Calculations on the gas-phase dissociative ionization e⁻ + CuCp(C2Me2) → CuCp⁺ + MeC≡CMe + 2 e⁻ (C2Me2: 2-butyne) with r2SCAN-D4//ωB97X-D3(BJ) (remark: not checked against measurements) yield a thermochemical threshold energy at 0 K of 9.48 eV.
Calculations on the reaction [C5H7O2]* + Ru(EtCp)2 → EtCp* + [C5H7O2]Ru(EtCp)* (Ru(EtCp)2 = bis(ethylcyclopentadienyl)ruthenium) at a full inhibitor layer of acetylacetone (enol) (bound by Hacac → C5H7O2* + ½ H2; 3.4 per nm²), less one molecule per cell, on TiN(100) (clean surface) (1.78 nm² of surface per supercell) with r2SCAN+rVV10 (remark: not checked against measurements; a structure isn't fully relaxed; from a constrained structure, not a true saddle) yield a transition-state energy (relative to the separated reactants) of 4.07 eV.